Simulation summary

hexagonal strontium iron nitride Sr3FeN3 in P6_3/m, neutral N monovacancy, relative to the pure elements, supercell of 28 atoms by WC (remark: doubtful: it includes the strain energy of another functional's geometry) → E_form 3.0 eV
rhombohedral platinum palladium silicide Pt2PdSi4 in R-3m, neutral Si monovacancy (6-fold site), relative to the pure elements, supercell of 28 atoms by SOGGA (remark: doubtful: it includes the strain energy of another functional's geometry) → E_form 1.7 eV
tetragonal intermetallic TaPt4Zn3 in P4/mmm, neutral Pt monovacancy (next to 4 Pt, 4 Ta and 4 Zn), relative to the pure elements, supercell of 32 atoms by OFR2 (remark: doubtful: it includes the strain energy of another functional's geometry) → E_form 2.6 eV
tetragonal intermetallic Y12In3Al in P4/mmm, neutral In-on-Y antisite (site 5 of 5), relative to the pure elements, supercell of 32 atoms by PET-OMAD-S (machine-learned potential) → E_form -0.6 eV
monoclinic In6P4AsSb in C2, neutral P monovacancy (site 4 of 4), relative to the pure elements, supercell of 36 atoms by DFT-r2SCAN → E_form 2.2 eV
orthorhombic intermetallic TiTaCo4Pt2 in Pmm2, neutral Ti-on-Ta antisite, relative to the pure elements, supercell of 32 atoms by DFT-PBEsol → E_form -0.6 eV
orthorhombic niobium titanium silicide NbTi5Si6 in Immm, neutral Ti monovacancy (site 2 of 3), relative to the pure elements, supercell of 24 atoms by PET-MAD-S 1.6 (machine-learned potential) → E_form 1.7 eV
Ag9Al2Sn in P4/mmm, neutral Ag vacancy (site 2 of 4), 24-atom cell, from the pure elements by DFT-r2SCAN → E_form 0.8 eV